- Si vacancy near the interface of SiO2 on 4H-SiC(11-20), in 4H-SiC, d = 5.3 Å from interface 2, site CN = 4 (C): HSE06 (remark: one site in one model; this method missed its lab check) optical charge-transition level from charge -2 to -3, relative to the 4H-SiC VBM 3.20 eV, E(q = -3, geometry of q = -2) − E(q = -3, relaxed geometry) 0.35 eV, optical charge-transition level from charge -3 to -2, relative to the 4H-SiC VBM 2.50 eV, E(q = -2, geometry of q = -3) − E(q = -2, relaxed geometry) 0.35 eV, configuration-coordinate difference ΔQ between the -2 and -3 charge states 0.9 amu^½ Å